Computed values

Task: estimate the PET-OMat-S (machine-learned potential) result for In$_2$TiZn (P4/mmm).
Answer: shear modulus (Hill average) 40.21 GPa, Young's modulus (Hill average) 103.2 GPa, elastic constant C11 130.5 GPa, elastic constant C12 52.20 GPa, elastic constant C13 54.17 GPa and elastic constant C33 131.5 GPa